First-principles data

HgCN2 (mercury(II) cyanamide) in P2_1/c, As-for-C substitution (As(C)), substitution level 1/8 by r²SCAN+rVV10 -> a 5.535 Å, cell parameter along the b axis 6.958 Å, c-axis length 6.746 Å, ⟨dNN⟩ (dopant site, 2-fold coordination) 1.758 Å, per-atom volume change ΔV/V0 1.862 %